Computed values

## LaLuO6Y2 (space group P3m1, trigonal), (0001) plane strained biaxially by -0.5%
r2SCAN results
static dielectric constant: 20.8

## Cd2MgS3 (space group P63mc)
PBEsol results
V/N: 24.0 A^3/atom

## CRu3Ti (space group Pm-3m, cubic), constrained to the ZrRu3C lattice
r2SCAN results
remark: without LO-TO splitting
highest phonon wavenumber at q = 0 (without LO–TO splitting): 488 cm-1

## Ba2NaSr (space group P4mm, tetragonal)
PET-MAD-S 1.6 (machine-learned potential) results
V/N: 56.0 A^3/atom